- CaMg2Sb2 (P-3m1), +0.5% uniaxial strain along [11-20]: DFT (PBEsol) calculated band gap 0.63 eV
- GdCuOSe (P4/nmm): HSE06 hybrid DFT calculated band gap 2.32 eV
- GeBiTe2Se (C2), +0.5% equibiaxial strain in (001): rVV10 calculated band gap 0.00 eV
- MgZr3 (I4/mmm), -0.75% biaxial strain in the (001) plane: HSE06 hybrid DFT calculated band gap 0.00 eV
- CaCu4As2 (R-3m), +4.5% shear, axes [0001] and [1-100]: HISS calculated band gap 0.00 eV
- monoclinic gallium(III) selenide: r2SCAN meta-GGA calculated band gap 1.62 eV [measured: band gap 2.04 eV (β, 77 K, indirect, electroabsorption)]
- CuBSSe (I212121): r2SCAN+D4 calculated band gap 1.83 eV
- La2CuGe (Fm-3m): HSE06 hybrid DFT calculated band gap 0.00 eV
- ZnZr3O (Pm-3m): HSE06 hybrid DFT calculated band gap 0.00 eV
- AgMnInS3 (P1), +2% biaxial strain in the (001) plane, other dimensions held: Hartree-Fock calculated band gap 7.92 eV
- MgHg2O3 (Immm): DFT (PBEsol) calculated band gap 0.00 eV
- IrCoGeSi (Pmn21): HISS+SOC calculated band gap 0.00 eV
- InAl3NAs3 (P3m1): LC-ωPBE calculated band gap 3.85 eV
- BaSr5Si2O10 (Fmm2): r2SCAN meta-GGA calculated band gap 4.32 eV
- YRhPt (Imma), lattice fixed to that of LaRhPt: HSE06 hybrid DFT calculated band gap 0.00 eV
- CsRbK2Br4 (P2/m): HSE06 hybrid DFT calculated band gap 5.38 eV
- ScZrNi2 (P4/mmm), on the lattice of ScZrRu2: HISS+SOC calculated band gap 0.00 eV
- Ru5Al (P-62m), lattice fixed to that of Cu5Al: HSE12s calculated band gap 0.00 eV
- KAlBiH (P3m1): TM calculated band gap 0.92 eV
- CsRbLi2Hg2Te4 (Cmm2): HSE06 hybrid DFT calculated band gap 2.38 eV
- Ta2WCu (Fm-3m): mBEEF calculated band gap 0.00 eV
- LiTe2S (Cm): rVV10 calculated band gap 0.00 eV
- BeCu2SiSe4 (I-42m): DFT (PBEsol) calculated band gap 0.60 eV
- Cs2AgRhCl6 (Fm-3m): TASK calculated band gap 1.17 eV